Computed values

When a neutral Zr self-interstitial in hexagonal Ru$_{12}$Zr$_2$Si$_7$ [P$\bar{6}$] (42-atom host supercell, chemical potentials taken from the elemental phases) is calculated with DFT-r2SCAN, the defect formation energy is 2.86 eV.
We ran SevenNet-l3i5 (machine-learned potential) on a neutral Ti-on-Pt antisite defect (site 3 of 3) in monoclinic Pt$_3$CoTi$_4$Si$_4$ [Pm] (24-atom host supercell, chemical potentials taken from the elemental phases) and found that its defect formation energy is 0.92 eV.
We ran DFT-PBEsol on a neutral Co-on-Pt antisite defect (next to 4 Co and 8 Pt) in tetragonal Pt$_6$CoMn [P4/mmm] (32-atom host supercell, chemical potentials taken from the elemental phases) (remark: not the ground state) and found that its defect formation energy is 0.09 eV.
When a neutral Mo vacancy (site 3 of 3) in orthorhombic VMo$_3$Se$_8$ [Pmm2] (24-atom host supercell, chemical potentials taken from the elemental phases) is calculated with rVV10, the defect formation energy is 4.56 eV.
When a neutral Bi vacancy in tetragonal Ga$_2$SbBi [P$\bar{4}$m2] (32-atom host supercell, chemical potentials taken from the elemental phases) is calculated with DFT (LDA) (remark: doubtful: it includes the strain energy of another functional's geometry), the defect formation energy is 2.87 eV.
When a neutral S-on-Hg antisite defect in trigonal HgCd$_2$MgS$_4$ [P3m1] (32-atom host supercell, chemical potentials taken from the elemental phases) is calculated with TM (remark: doubtful: it includes the strain energy of another functional's geometry), the defect formation energy is 1.10 eV.
When a neutral Ag vacancy in rhombohedral Ag$_6$SrF$_8$ [R$\bar{3}$] (30-atom host supercell, chemical potentials taken from the elemental phases) is calculated with DFT-PBEsol, the defect formation energy is 0.76 eV.
When a neutral Sn self-interstitial in tetragonal SnCuAg$_2$S$_4$ [I$\bar{4}$] (32-atom host supercell, chemical potentials taken from the elemental phases) is calculated with MACE-MPA-0 (machine-learned potential), the defect formation energy is 0.14 eV.
We ran DFT-r2SCAN on a neutral Si vacancy (next to 8 Nb and 2 Si) in monoclinic VNb$_4$Si$_3$ [C2/c] (32-atom host supercell, chemical potentials taken from the elemental phases) and found that its defect formation energy is 3.14 eV.
When a neutral Ta vacancy in orthorhombic Ta$_2$TiZrSi$_8$ [Amm2] (36-atom host supercell, chemical potentials taken from the elemental phases) is calculated with DFT-r2SCAN, the defect formation energy is 1.06 eV.
We ran DFT-r2SCAN on a neutral Fe vacancy (8-fold site) in tetragonal Co$_4$Fe$_3$Si [I4/mmm] (32-atom host supercell, chemical potentials taken from the elemental phases) and found that its defect formation energy is 2.05 eV.
We ran MS-PBEl on a neutral Al vacancy in Ti3AlC [Cmcm] (30-atom cell, from the pure elements) (remark: doubtful: it includes the strain energy of another functional's geometry) and found that its defect formation energy is 2.94 eV.
We ran MACE-MPA-0 (machine-learned potential) on a neutral Mg vacancy (site 3 of 3) in orthorhombic ZnMg$_2$O$_3$ [Cmmm] (48-atom host supercell, chemical potentials taken from the elemental phases) and found that its defect formation energy is 5.02 eV.
When a neutral La vacancy (8-fold site) in La3Ir3Ga2 [P21/m] (32-atom cell, from the pure elements) is calculated with DFT-HSE06 (remark: doubtful: it includes the strain energy of another functional's geometry), the defect formation energy is 3.58 eV.
When a neutral Y vacancy in tetragonal YMg$_2$Si$_2$ [P4/mmm] (30-atom host supercell, chemical potentials taken from the elemental phases) is calculated with DFT-PBEsol, the defect formation energy is 3.57 eV.
We ran DFT-r2SCAN on a neutral Cd-on-Te antisite defect in tetragonal Cd$_7$Se$_5$Te$_2$ [I$\bar{4}$m2] (28-atom host supercell, chemical potentials taken from the elemental phases) and found that its defect formation energy is 3.29 eV.